Compound  Symmetry  Case  Functional  Remark  Volume [Å³ per atom]
BiFTe  P63mc, hexagonal  +1% (0001) biaxial strain  r²SCAN  -  28
Co4Ga3Mn  R-3m, rhombohedral  -  HISS  doubtful  14
Al5N4P  I-4m2, tetragonal  -  SCAN  -  12
CuMoNiTi3  I4/mmm, tetragonal  -  r²SCAN+rVV10  -  14